First-principles data

1. hexagonal ordered Hf<sub>0.5</sub>Zr<sub>0.5</sub> (space group P-6m2), (11-20) face, 4.8 Å film: DFT (PBE) γ<sub>surf</sub> 1.72 J/m^2
2. rhombohedral silver chromium sulfide (AgCrS<sub>2</sub>) (space group R3m), (11-20) face, 5.2 Å film: SevenNet-0 (machine-learned potential) γ<sub>surf</sub> 0.51 J/m^2
3. fcc Ti, (111) face, 4.7 Å film: MEAM (force field) γ<sub>surf</sub> 2.05 J/m^2; vs measured: Ti (phase not stated): mean surface energy 1.69 J/m² (solid-vapor, at the melting point)
4. rock-salt InN (space group Fm-3m), (110) surface, 8.2 Å film: DFT (r2SCAN) γ<sub>surf</sub> 1.86 J/m^2
5. tetragonal ordered Ge<sub>0.5</sub>SiSn<sub>0.5</sub>C (space group I-4m2), (100) face, 3.5 Å film: DFT (r2SCAN) γ<sub>surf</sub> 0.91 J/m^2
6. Ge2SiN4 (space group P21/m), (010) surface, 4.5 Å film: DFT (PBEsol) γ<sub>surf</sub> 2.46 J/m^2
7. Cd2SeTe (space group P3m1), (11-20) surface, 8.9 Å film: DFT (PBEsol) γ<sub>surf</sub> 0.23 J/m^2
8. trigonal scandium copper gallium oxide (ScCu<sub>2</sub>GaO<sub>4</sub>) (space group P-3m1), (11-20) face, 4.6 Å film: r²SCAN+D3(BJ) γ<sub>surf</sub> 1.40 J/m^2
9. orthorhombic vanadium cobalt nickel silicide (VCo<sub>2</sub>NiSi<sub>2</sub>) (space group Pmn2<sub>1</sub>), (100) face, 7.3 Å film: MACE-MPA-0 (machine-learned potential) γ<sub>surf</sub> 2.40 J/m^2
10. α-cristobalite SiO<sub>2</sub> (space group P4<sub>1</sub>2<sub>1</sub>2), (100) face, 7.5 Å film: DFT (LDA) (remark: doubtful: it includes the strain energy of another functional's geometry) γ<sub>surf</sub> 0.53 J/m^2; vs measured: SiO2 (phase not stated): mean surface energy 0.287 J/m² (surface free energy in vacuo)
11. perovskite MgGeO<sub>3</sub>, (100) face, 10.3 Å film: DFT (LDA) (remark: doubtful: it includes the strain energy of another functional's geometry) γ<sub>surf</sub> 1.67 J/m^2
12. rhombohedral ordered MnSe<sub>0.5</sub>Te<sub>0.5</sub> (space group R3m), (11-20) face, 8.5 Å film: DFT (r2SCAN) (remark: not the ground state; doubtful: it includes the strain energy of another functional's geometry) γ<sub>surf</sub> 0.38 J/m^2
13. orthorhombic Ni<sub>3</sub>Fe intermetallic (space group Pmmn), (100) face, 6.0 Å film: DFT (r2SCAN) (remark: doubtful: it includes the strain energy of another functional's geometry) γ<sub>surf</sub> 2.16 J/m^2
14. tetragonal nickel boride (Ni<sub>2</sub>B) (space group I4/mcm), (100) face, 4.9 Å film: DFT (r2SCAN) γ<sub>surf</sub> 2.86 J/m^2
15. orthorhombic B<sub>5</sub>N<sub>2</sub>P<sub>3</sub> (space group Imm2), (010) face, 14.8 Å film: DFT (PBE) γ<sub>surf</sub> 1.65 J/m^2
16. monoclinic hafnium cobalt nickel silicide (HfCoNiSi<sub>2</sub>) (space group C2/m), (010) face, 3.7 Å film: DFT (r2SCAN) γ<sub>surf</sub> 2.33 J/m^2
17. orthorhombic ordered Zr<sub>0.5</sub>Ti<sub>0.5</sub>Si (space group Pmn2<sub>1</sub>), (010) face, 13.5 Å film: DFT (r2SCAN) γ<sub>surf</sub> 2.54 J/m^2
18. TaNbO5 (space group P21/m), (010) surface, 7.7 Å film: DFT (PBE) (remark: doubtful: it includes the strain energy of another functional's geometry) γ<sub>surf</sub> 0.56 J/m^2
19. dhcp Al (space group P63/mmc), (0001) surface, 11.6 Å film: DFT (r2SCAN) γ<sub>surf</sub> 0.94 J/m^2; vs measured: Al (phase not stated): mean surface energy 1.08 J/m² (at melting point)
20. LiGaSSe (space group Pmn21), (100) surface, 5.8 Å film: DFT (PBEsol) γ<sub>surf</sub> 0.37 J/m^2
21. Au (space group Im-3m), (111) surface, 17.8 Å film: DFT (PBE) (remark: doubtful: it includes the strain energy of another functional's geometry) γ<sub>surf</sub> 1.32 J/m^2; vs measured: Au (Fm-3m): mean surface energy 1.39 J/m² (at the melting point)
22. Sc3In2N5 (space group C2/m), (100) surface, 14.0 Å film: DFT (PBEsol) γ<sub>surf</sub> 2.92 J/m^2
23. B1 LaS, (001) face, 5.8 Å film: DFT (PBEsol) γ<sub>surf</sub> 0.66 J/m^2
24. VB (space group Fm-3m), (110) surface, 6.1 Å film: PET-MAD-S 1.6 (machine-learned potential) γ<sub>surf</sub> 3.99 J/m^2
25. monoclinic ordered Sn<sub>0.5</sub>Ge<sub>0.5</sub>Te (space group Cm), (010) face, 6.4 Å film: DFT (PBE) γ<sub>surf</sub> 0.30 J/m^2
26. monoclinic ordered Mg<sub>0.25</sub>Zn<sub>0.75</sub>O (space group Cm), (010) face, 4.9 Å film: SevenNet-l3i5+D3(BJ) (machine-learned potential) γ<sub>surf</sub> 1.33 J/m^2
27. SrCaSi (space group Pnma), (010) surface, 4.9 Å film: DFT (PBE) (remark: doubtful: it includes the strain energy of another functional's geometry) γ<sub>surf</sub> 0.70 J/m^2
28. LuTiN2 (space group P4/mmm), (110) surface, 4.5 Å film: DFT (PBE) γ<sub>surf</sub> 1.07 J/m^2
29. rhombohedral PdNi intermetallic (space group R-3m), (11-20) face, 6.6 Å film: DFT (PBEsol) γ<sub>surf</sub> 2.09 J/m^2
30. K2NiF4-type Ba<sub>2</sub>SnO<sub>4</sub>, (001) face, 19.9 Å film: rigid-ion Morse (force field) γ<sub>surf</sub> 0.62 J/m^2
31. rhombohedral ordered Sc<sub>0.5</sub>In<sub>0.5</sub>N (space group R-3m), (10-10) face, 4.7 Å film: WC (remark: doubtful: it includes the strain energy of another functional's geometry) γ<sub>surf</sub> 2.57 J/m^2
32. tetragonal ordered PbTe<sub>0.5</sub>S<sub>0.5</sub> (space group P4/mmm), (110) face, 12.6 Å film: rev-vdW-DF2 (remark: doubtful: it includes the strain energy of another functional's geometry) γ<sub>surf</sub> 0.23 J/m^2